First-principles data

I4/mmm Pt2Si(112) with one adsorbed Cl atom per cell, surface cell area 137 Å² / r2SCAN / mean interatomic distance of bonded Pt–Cl pairs linking added atoms and substrate: 2.46 angstrom